With r2SCAN meta-GGA, we obtain for a self-trapped electron in VRuAs (space group F-43m) (remark: no self-trapped carrier was found) a polaron stabilization energy of 0.00 eV.
Calculations on the silicon-zirconium pair (Si_Hf–Zr_Hf) in monoclinic HfO2 with HSE06 hybrid DFT (remark: some electrons of Si_Hf–Zr_Hf(-2) may be the host's own; some electrons of Si_Hf(-2) may be the host's own) yield an E_bind (positive if bound) for n-type limit, E_F = E_c of -0.07 eV.